1. YRuO4 [P21/c]: DFT (r2SCAN) fraction of the positive contribution to thermal expansion canceled by modes with negative Grüneisen parameters at 300 K (r2SCAN) 3 %, mean linear thermal expansion coefficient at 300 K within the full quasi-harmonic approximation (r2SCAN) 6.0 ppm/K, r2SCAN thermal pressure coefficient between 300 and 1000 K 3.50 MPa/K
2. hafnium cobalt silicide (Hf₃Co₄Si₄) [Immm, No. 71]: DFT (r2SCAN) fraction of the positive contribution to thermal expansion canceled by modes with negative Grüneisen parameters at 300 K (r2SCAN) 0.00 %, mean linear thermal expansion coefficient at 300 K within the full quasi-harmonic approximation (r2SCAN) 8.3 ppm/K, thermal expansion mismatch (r2SCAN mean α_L at 300 K vs. 21 × 10⁻⁶/K) 13.0 ppm/K
3. Sc2HfN3 [I4/mmm]: DFT (r2SCAN) fraction of the positive contribution to thermal expansion canceled by modes with negative Grüneisen parameters at 300 K (r2SCAN) 0.00 %, mean linear thermal expansion coefficient at 300 K within the full quasi-harmonic approximation (r2SCAN) 6.8 ppm/K, r2SCAN thermal pressure coefficient between 300 and 1000 K 5.54 MPa/K
4. γ-calcium orthosilicate: DFT (r2SCAN) fraction of the positive contribution to thermal expansion canceled by modes with negative Grüneisen parameters at 300 K (r2SCAN) 7 %, mean linear thermal expansion coefficient at 300 K within the full quasi-harmonic approximation (r2SCAN) 8.2 ppm/K, thermal expansion mismatch (r2SCAN mean α_L over 300–1000 K vs. 5 × 10⁻⁶/K) 4.4 ppm/K [experiment: Ca2SiO4 (β, P21/c): linear thermal expansion coefficient 14.4 10⁻⁶/K (mean)]